Calculated properties

Compound	Space group	System	Method	Remark	Result
monoclinic indium gallium zinc oxide	P2/m, #10	fluorine–fluorine complex (F_i–F_O), Ga and Zn ordered in rows, charge +1, spin 1/2, on the O site with 2 Ga and 2 Zn at a mean 1.99 Å, about C1 symmetry, nucleus: F with 1 Ga at 1.91 Å and 2 Zn at 1.95 to 2.07 Å, part of the defect, 2.33 Å from the atom with the most spin	HSE06	-	spin density integrated over the atom's Voronoi cell 0.016 electrons; p-orbital spin population in the atom's PAW sphere 0.016 electrons
Sn-O bond breaking by HF2⁻(aq) in SnO2 modeled as a Sn(OH)3-OSn(OH)3 cluster	-	pathway with the entering group first bound to the metal, at 1 M etchant with 3 more explicit waters	PBE0-D3(BJ)/SMD//B3LYP-D4	this method missed its lab check; includes the metal's uptake of water; the metal may hold too few waters; forms with a further bridge, which can be much lower, were left out	Gibbs free energy of the reactant complex relative to the separated reactants at 25 °C -41.3 kJ/mol; relative Gibbs energy of TS1 (Sn-F bond forming and H transfer, 25 °C, separated reactants taken as zero) -28.3 kJ/mol; Gibbs free energy at 25 °C of intermediate Int1 (after the metal binds a new ligand other than water, before bond cleavage) referenced to the infinitely separated reactants -72.0 kJ/mol; G(TS2) − G(separated reactants) for the Sn–F bond-forming and H-transfer step at 25 °C -41.3 kJ/mol; Gibbs free energy change at 25 °C from the separated reactants to the second intermediate, with the bond intact and a new non-water ligand on the metal center -103.0 kJ/mol; TS3 free energy vs. free reactants (Sn-O bond rupture, 25 °C) -60.4 kJ/mol
Cp adsorbed on Si-terminated C49-TiSi2(021) (axes a < c < b)	-	-	rev-vdW-DF2	this method missed its lab check	formation energy with CH4(g) and H2(g) as reference states 5.28 eV
atomic N adsorbed on TiN(111), with a full layer of NH in the places of the next N	-	coverage of 1.08 nm⁻²	vdW-DF2	not checked against measurements; an idealized termination; a bond of the surface opens	adsorption energy, defined as E(adsorbate/surface) − E(surface) − E(free adsorbate) -3.47 eV; E(adsorbate/surface) − E(surface) − ½E(N2) 1.65 eV
electron-induced loss of a singly charged chlorine cation from gas-phase Si2HCl5 leaving neutral SiHCl2SiCl2 and 2 free electrons	-	parent molecule: pentachlorodisilane	PBE0-D3(BJ)//ωB97X-D3(BJ)	not checked against measurements	thermochemical threshold Eth(0 K) 17.45 eV
a-Al2O3 with a surface OH coverage of 7.2 per nm²	-	trimethylaluminium adsorbed on a full inhibitor layer of aniline (bound by aniline + OH* → C6H6N* + H2O; 4.5 per nm²), less one molecule per cell,, 1.11 nm² supercell	transition-state theory on ωB97M-V//r²SCAN+rVV10	not checked against measurements; one patch of a glass that a learned potential made; the slab has a lower form; with estimated vibrations	Arrhenius E_des for intact molecular desorption at 250 °C 0.99 eV; log10(k_des/s⁻¹) for molecular desorption at 150 °C 4.1; log10(k_des/s⁻¹) for molecular desorption at 250 °C 6.3; log10(k_des/s⁻¹) for molecular desorption at 350 °C 7.9
gaseous AlBr3(CO)	-	name: tribromo(carbonyl)aluminium	ωB97M-V without VV10//ωB97X-D3(BJ)	not checked against measurements	orientationally averaged static electronic polarizability 15.0 Å³
gas-phase reaction HCN → CN + H	-	-	a collision-limit estimate on ωB97M(2)//PBE0-D3(BJ) with Lindemann falloff	not checked against measurements	log10(k_max / s⁻¹) at 300 °C in 100 Pa N2, with k_max an upper bound on the rate constant -38.5
aqueous oxidation of the Si-Si bond of Si(OSiH3)(SiH3)2-SiH3 (a cluster model of silicon under its native oxide) by HO2⁻	-	stepwise oxidation mechanism, 3 additional explicit waters, etchant concentration 1 mol/L	ωB97M-V/C-PCM//B3LYP-D4	this method missed its lab check; rough, as its top isn't a saddle	activation free energy at 25 °C (largest rise from the reactants or any earlier minimum) 27.8 kJ/mol; decadic logarithm of the Eyring–Polanyi rate per bond in s⁻¹ at 25 °C with etchant at 1 mol dm⁻³ 7.9
CuO(Me-amd) adsorbed on Cu(111)	-	Me-amd: N,N'-dimethylacetamidinate	rev-vdW-DF2	this method missed its lab check	formation energy referenced to solid Cu and gas-phase CH4, NH3, H2O and H2 4.62 eV
hydroxylated α-cristobalite SiO2(101) with 4.9 single silanols per nm²	-	etch step (*NH)3SiF + H(g) → (*NH)2SiF• + *NH2 (H• breaking the Si-N back bond, from the N side; NH in place of three of the site's O neighbours), 1.63 nm² surface cell	HSE06-D3(BJ)//r²SCAN+rVV10 with a CCSD(T) cluster correction	not checked against measurements	energy of adsorption before the reaction step (negative if bound) 0.04 eV; ΔE from the separated reactants to the product 0.50 eV
β-Si3N4(0001) surface with 6.0 NH2/nm² and 6.0 NH/nm²	-	reaction N-H* + ZrCp(NMe2)3 → N-Zr(C5H5)(NMe2)2* + HNMe2 (first ligand exchange), 1.50 nm² surface cell	r²SCAN+rVV10	this method missed its lab check on barriers	activation energy with respect to the adsorbed reactant 1.08 eV; energy of the transition state above the separated reactants 0.15 eV; reverse barrier from the adsorbed products 0.28 eV
bare RuAl(110) surface	-	C atom (in C14H17Ru; bonded to 2 C and Ru, and to Ru of the surface) of reacted Ru(EtCp)2 (split into C14H17Ru (on Al and Ru) and H (on Ru)), surface coverage 1.00 nm⁻²	r²SCAN ΔSCF on r²SCAN+rVV10 geometries	its lab check passed, but had no case like this; other products may be lower	carbon 1s electron binding energy below the Fermi level after calibration against a single experimental peak 284.35 eV
silicon dangling bond back-bonded to three carbon atoms near the interface of SiO2 on the polar basal faces of 4H-SiC (model #2)	-	depth 0.8 Å in the 4H-SiC, SiO2 on Si-face (0001), interface 1	TASK	one site in one model; the same calculation in HSE06 failed its lab check	Et − Ev (+1/0), 4H-SiC 1.48 eV; Et − Ev (0/-1), 4H-SiC 2.77 eV
Al	Fm-3m	N trapped at a vacancy, N next to 4 Al	r²SCAN+rVV10 on rescaled r²SCAN geometries	not checked against measurements; a site further from the vacancy may bind it more	binding energy Eb between the vacancy and the N interstitial (zero-point vibrations omitted, positive if binding is favourable) -0.01 eV; vacancy trap binding energy for the nitrogen interstitial (attraction positive, r2SCAN ZPVE included) -0.01 eV
baddeleyite-type hafnium dioxide	-	nitrogen–hydrogen complex (N_i–H_i), charge 0, atom: N with 1 H at 1.02 Å, 1 O at 1.49 Å and 4 Hf at 2.20 to 2.94 Å, part of the defect	r2SCAN	-	QTAIM atomic charge of N in the ground state -0.87 e
missing O atom near the interface of amorphous SiO2 with amorphous InGaZnO4, atomistic model 2	-	1.3 Å into the amorphous InGaZnO4 from interface 2, total charge 0, reaction: the O vacancy + H2 → 2 H on its cations	HISS + transition-state theory with a kT/h prefactor	one path at one site in one model; an end point may not be fully relaxed; more than one step, with one saddle converged; not checked against measurements	log10(k_reverse [s⁻¹]) at 125 °C, incl. ZPE -6.1; log10(k_reverse [s⁻¹]) at 400 °C, incl. ZPE 1.9
[Ni(C2H8N2)(OH)(H2O)3]+ (solvent: water)	-	octahedral, triplet, ligand bound by 2 amine N; ligand, in any protonation state: ethylenediamine	ωB97M-V/SMD//B3LYP-D4 with no outer waters	-	IAO charge on Ni 1.33 e; intrinsic atomic orbital charge on the ethylenediamine ligand 0.28 e; average IAO charge per water ligand 0.05 e; net IAO charge on coordinated hydroxide -0.75 e; IAO charge on the most positive H 0.430 e; atomic spin population of nickel 1.73
gas-phase TS for protolytic formation of NbF4I from NbF5 and HI with release of HF	-	on the singlet potential energy surface	ωB97X-D3(BJ)	-	r_H–F (forming bond) 1.26 angstrom; Mayer bond order of the developing hydrogen–fluorine bond 0.32
bare AlN(10-10) surface	-	surface N atom (bonded to 3 Al, and to Si of the adsorbate; 0.2 Å above the adsorbate-free surface's top heavy atom) beside reacted SiMe2(NMe2)2 (split into C4H12NSi (on Al and N) and C2H6N (on Al)), surface coverage 1.08 nm⁻²	PBEsol ΔSCF on r²SCAN+rVV10 geometries	its lab check passed, but had no case like this; other products may be lower	N 1s XPS peak position on a binding-energy scale zeroed at the adsorbate-free surface's vacuum level and calibrated with one measured line 402.19 eV; XPS chemical shift of N 1s from the substrate component 0.84 eV
c-elemental silicon	-	oxygen–carbon complex (O_i–C_i), charge +1, spin 1/2, about Cs symmetry, nucleus: C with 3 Si at 1.79 to 1.82 Å, part of the defect and with the most spin	HSE06	sensitive to the k-mesh	spin density integrated over the atom's Voronoi cell 0.539 electrons; Ns↑ − Ns↓ in the atom's PAW sphere 0.016 electrons; p-orbital spin population in the atom's PAW sphere 0.270 electrons
CCHCHCHCHC(ads) → 2 CHCHC(ads) on Ir(111)	-	-	rev-vdW-DF2	not checked against measurements	reaction energy E_rxn, non-interacting separate adsorbates 0.52 eV
clean (0001) surface of ruthenium	-	C atom (bonded to 2 O, and to 3 Ru of the surface) of intact adsorbed CO2, surface coverage 0.99 nm⁻²	r²SCAN on r²SCAN+rVV10 geometries	-	Q_Bader of C (ground state) 1.30 e; final-state partial charge on C from Bader analysis, including the charge of the core hole 0.29 e; extra electrons in the adsorbate's Bader volumes with the core hole relative to the ground state (overestimate of charge transfer) 1.00
wurtzite zinc(II) oxide	-	substitutional fluorine on the oxygen site, 1×10²⁰ cm⁻³ of defects in the +1 charge state, neglecting phonon-carrier scattering	HSE06 (partly with r²SCAN force constants) + T-matrix and Boltzmann transport	the same calculation in r2SCAN missed its lab check on dopants that give free carriers; the defect's scattering is probably a little low; the longest shear waves are probably too slow	average rate of phonon scattering by defects at 0.5 THz 0.0053 ns⁻¹; average rate of phonon scattering by defects at 1 THz 0.084 ns⁻¹
CHCHCHCCH(a) → CHCHCH(a) + CHC(a), HfN(100), Hf/N termination	-	-	RPBE//rev-vdW-DF2	the program warned about an electronic state	Ea from the adsorbed reactant 1.07 eV
interfacial Ta at coincident Mo(110)/Ru(0001)	-	interfacial solute density of one atom per 1.05 nm², 15:16 surface cells in coincidence at 24.7°, ruthenium layer strained by 3% and 0.9%	r2SCAN	this method missed its lab check; an idealized interface, with no sites tried inside the Ru	ΔW_sep per solute atom (Rice-Wang), solute on the Mo fracture surface, negative for embrittlement 0.14 eV; W_sep(segregated) − W_sep(clean), solute on the Mo free surface 0.02 J/m^2
the Mo vacancy on Al/Mo-terminated A15 Mo3Al(100)	-	ideal cut, lowest-energy termination	r2SCAN	not checked against measurements; may include the magnetism of the slab's underside; uses lower magnetic states in which it wasn't relaxed; this ideal face wouldn't be stable in equilibrium	E_f,eff (300 °C, stoichiometric bulk reference) 1.05 eV
4H-SiC(000-1) with single-bilayer steps and hydrogen passivation everywhere but the reaction site	-	reaction SiH3* → SiH2* + H* (decomposition of an adsorbed fragment; the group's H moves to a surface Si atom that is two bonds from its site) at two neighbouring atoms of a step's edge (Si-SiH3 and bare Si), 2.62 nm² surface cell	RPBE//r²SCAN+rVV10	not checked against measurements	reaction energy -0.01 eV
hafnon (hafnium orthosilicate)	-	substitutional yttrium on the hafnium site, charge-state-specific ground-state geometry	DD-r²SCAN	not checked against measurements	minimum principal component of the elastic dipole tensor, charge state -1, Fermi level at the valence band maximum (positive for expansion) 13.8 eV; elastic dipole P_mid (intermediate eigenvalue, positive for outward expansion of the crystal), charge -1, EF = VBM 13.8 eV; largest eigenvalue of the defect force-dipole tensor at charge -1, with the Fermi level at the valence band edge (positive when the defect expands the lattice) 14.4 eV
gaseous TaMe3	-	name: trimethyltantalum	ωB97X-D3(BJ)	a ground state's spin is unsure	net Hirshfeld charge on the Ta atom 0.44 e; Hirshfeld charge on each CH3 ligand -0.14 e
bare SrO-terminated tetragonal SrTiO3(001)	-	etch step SF4(g) → F (on 2 Sr) + F (on 3 Sr and 1 Ti) + SF2 (on 2 O and 2 Sr) (SF4 breaking its S-F bond), 1.21 nm² surface cell	r²SCAN+rVV10	not checked against measurements; the path starts from an adduct; the saddle covers only a later part of the step; the saddle covers only part of the step	reverse reaction barrier 2.00 eV
anatase TiO2 with 4 interstitial H and 1 Ti vacancy in 8 formula units	-	space group P1, fully optimized lattice, most stable atomic arrangement found, axes referred to ideal anatase with a ≤ b	PBEsol	not checked against measurements; includes local shifts around the defects	average polar displacement of Ti along a 0.005 angstrom; b component of the average Ti polar displacement 0.022 angstrom; average c-axis polar displacement of titanium atoms 0.022 angstrom; polarization P from ionic displacements and formal charges 4.4 μC cm⁻²